formula  space group  system  functional  remark  result  measured
plumbic oxide  -  (010)-oriented film, about 15 Å thick  HSE12+SOC  -  ionization potential (IP) 8.85 eV  -
SnZnSe2  P63mc  sheet, 1 layer  r2SCAN+D3(BJ)  doubtful  electron affinity 4.90 eV  -
CuZn₂Al  I4/mmm, #139  neutral vacancy on the Cu sublattice (VCu), 36-atom cell, from the pure elements  PBEsol  -  defect formation energy 0.49 eV  -
Zr₄InN₃  P6₃/mmc, #194  -  LDA  -  density of states within about 0.4 eV of the Fermi energy 0.284 states/eV per atom  -
wurtzite magnesium telluride  -  -  DD-RSH-CAM  -  theoretical largest E_g near the Fermi energy 3.683 eV; theoretical electronic gap between occupied and empty levels 3.683 eV  band gap 3.49 eV (β, wurtzite, direct)
M'-yttrium orthotantalate  P2/c, #13  Bi dopant on a Ta site (BiTa), 1 in 4  r2SCAN+D3(BJ)-ATM  -  ΔE_sub 8.16 eV  -
NiAuSn₂  Pmmn, #59  (100) facet, 3.8 Å film  PBEsol  -  density of states within about 0.2 eV of the Fermi energy 0.680 states/eV per atom  -
BaSrCu2O4  P-1  -  PBEsol  -  enthalpy of formation -1.77 eV/atom  -
Mn₃Co₂  C2/c, #15  (001) facet, 11.7 Å film  optPBE-vdW  doubtful  net spin moment 0.58 Bohr magnetons per atom  -
Ta2WGe6  C222  -  r2SCAN-L  -  density of states within about 0.4 eV of the Fermi energy 0.317 states/eV per atom  -
VW₂Cr₃  P4/mmm, #123  (110) facet, 4.2 Å film  MACE-MPA-0 (machine-learned potential)  -  surface energy 2.72 J m-2  -
Sr₃CaMgIn₃  R3m, #160  -  PET-OMat-S (machine-learned potential)  -  enthalpy of formation -0.36 eV/atom  -
NiTaO₄  I4₁md, #109  (100) facet, 9.8 Å film  SOGGA  -  net spin moment 0.13 Bohr magnetons per atom  -
AlB₂PAs₂  Imm2, #44  (100) facet, 3.5 Å film  HSE06  -  theoretical electronic band gap 2.25 eV  -
Sc2TiZn6  P6/mmm  (10-10) surface, 12.8 Å film  PBEsol  -  density of states within about 0.2 eV of the Fermi energy 0.872 states/eV per atom; largest atomic spin magnetic moment 0.000 Bohr magnetons  -
Ta₃Al₂  P4/mbm, #127  (101) facet, 10.8 Å film  vdW-DF3-opt2  doubtful: it includes the strain energy of another functional's geometry  surface energy 2.76 J m-2  -
famatinite-type Cu₃AsSe₄  -  Mg dopant on an As site (MgAs), 1 in 4  PBEsol  -  ΔE_sub -1.70 eV  -
BaMgBiH  P4/nmm, #129  -  EV93  -  theoretical smallest direct gap 1.157 eV  -
Y4N2STeSe  Cm  -  LDA  -  direction-averaged hole mass m_h (harmonic mean) 0.411 m_0  -
TiW7  Im-3m  Mg substituting for Ti, 1 in 4  HSE06  -  ΔE_sub 3.03 eV  -
Cu₉Zn₂Ge  P4/mmm, #123  neutral B in an interstitial position (Bᵢ), 48-atom cell  r2SCAN  -  density of states within about 0.4 eV of the Fermi energy 0.251 states/eV per atom  -
VSnPtS6  Cm  sheet, 2 layers  HSE06+D3(BJ)  doubtful  theoretical electronic band gap 0.23 eV  -
WNi₆Ga  P4/mmm, #123  In dopant on a Ga site (InGa), 1 in 4  r2SCAN+SOC  -  ΔE_sub 0.92 eV  -
Zn₂Ga₂Al₃  P1̄, #2  neutral vacancy on the Al sublattice (VAl) (next to 6 Al, 3 Ga and 3 Zn), 28-atom cell, from the pure elements  PET-OMat-S (machine-learned potential)  doubtful: it relaxed to a cell whose proportions differ from the given one's by over 8%  defect formation energy 0.25 eV  -